Calculated properties

[DFT-r2SCAN] Si2 W1 in I4/mmm, vanadium atom occupying a Si lattice site: Bader charge of V = 0.96 e, magnetic moment of V = 0 μB, relaxation volume = 3.3 Å³, shortest V-Si distance = 2.57 Å, shortest V-W distance = 2.61 Å
[DFT-r2SCAN] N5 Ta4 in I4/m, vanadium atom occupying a Ta lattice site: Bader charge of V = 1.57 e, magnetic moment of V = 1.35 μB, relaxation volume = -2.3 Å³, shortest V-N distance = 2.03 Å
[r2SCAN+rVV10] single V atom on freestanding 1T-PtS₂ monolayer with two S vacancies at nearest sites on opposite faces, at its adsorption site: Bader charge of V = 1.25 e, Hirshfeld moment of V = 1.41 μB, net spin moment = 1 μB, shortest V-Pt distance = 2.35 Å